Calculated properties

CrNi3Te4 (space group R3m), spins 120° spiral by DFT-r2SCAN (remark: doubtful) -> volume 22.7 Å³/atom